α-cristobalite SiO2(101) with 4.9 single silanols per nm², band of the bend of OH bonded to Si (mixed with the antisymmetric Si-O stretch of O bonded to two Si; the higher in wavenumber of 2 such; one mode per cell) at the reacting site after the step O-SiMe3* + SiH(NMe2)3 → O-SiH(NMe2)2* + SiMe3(NMe2) (earlier: SiMe3(NMe2) binds at O-H and loses NMe2 as HNMe2), 1.6 nm² cell
functional: GGA-PBEsol
remark: not checked against measurements; the product may have lower forms; rough, from few k-points
IIR per cell (in-plane, x + y): 23 km/mol

Si(100)-(2×1)-H phase with all dimers doubly occupied as H–Si–Si–H, band of the bend of CH bonded to two C and Hf (the 6th highest in wavenumber of 6 such; 2 modes per cell) at the reacting site after the step Si-H* + Hf(MeCp)2Me(OMe) → Si-Hf(MeCp)2(OMe)* + CH4, supercell cross-section 1.2 nm²
functional: GGA-PBEsol
remark: not checked against measurements; the product may have lower forms
IR band intensity per simulation cell (electric field along the surface normal): 6.4 km/mol